compound & symmetry & theory & superconducting transition temperature from anisotropic Eliashberg theory with the r2SCAN functional [K] & experimental value \\
\hline
antifluorite Rh2P & - & anisotropic Eliashberg theory in r2SCAN & 0.0 & superconducting temperature 1.3 K (C1, formula printed as PRh2) \\
SrCuAl3 & I4mm, No. 107 & anisotropic Eliashberg theory in r2SCAN & 0.0 & - \\
Co3BeSi4 & R-3m & anisotropic Eliashberg theory in r2SCAN & 0.4 & - \\
Au2In3 & P6_3/mmc, No. 194 & anisotropic Eliashberg theory in r2SCAN & 0.5 & - \\
La2Pd5Au12 & R-3m & anisotropic Eliashberg theory in r2SCAN & 0.0 & - \\
TaMo2S6 & P6_3/mcm, No. 193 & anisotropic Eliashberg theory in r2SCAN & 1.1 & - \\
TiPt6Sn & P4/mmm, No. 123 & anisotropic Eliashberg theory in r2SCAN & 0.0 & - \\
ScMgTiB6 & P6mm, No. 183 & anisotropic Eliashberg theory in r2SCAN & 0.3 & - \\
Na2LiMgB6C6 & P312, No. 149 & anisotropic Eliashberg theory in r2SCAN & 49.6 & - \\
half-Heusler ScPtSn & - & anisotropic Eliashberg theory in r2SCAN & 0.5 & - \\
Ra6IrPt & R3, No. 146 & anisotropic Eliashberg theory in r2SCAN & 0.0 & - \\